Simulation summary

Calculations on cleavage through a sheet of Ni on Mo sites in the (001) plane of MoSi2 (space group I4/mmm) (C11b structure, 2.44 Ni per nm² or 1 per 4 primitive cells of the plane, neutral cell, cut between atomic planes 1.33 Å apart, with Si outermost on both sides, with Ni in the crystal before cleaving) with r²SCAN yield a Bader charge on Ni of -0.19 e, a d_min(Ni-Si) of 2.571 Å and a dilation normal to the plane of the sheet of -0.04 Å.
With r²SCAN, we obtain for an interstitial Ni atom in phosphosilicate glass with P/Si ratio 1/8 (q = 0, mean over supercells) (remark: the glass is a bond-switching model; an electronic state is unsure) a Bader charge of nickel (Ni) at the saddle point of the diffusion hop of 0.31 e, a total magnetic moment at the transition state of migration of 0.7 μB, a shortest interatomic distance to Ni at the migration transition state of 1.92 Å and a host strain energy at the saddle point of the hop of 1.29 eV.